Computed values

Task: estimate the r2SCAN+rVV10 result for Pt(MeCp)Me3 adsorbed on Si(100)-(2×1), with one F on each dimer atom (non-dissociative adsorption, θ = 0.85 nm⁻²) (remark: not checked against measurements).
Answer: adsorption energy (negative if bound) -0.53 eV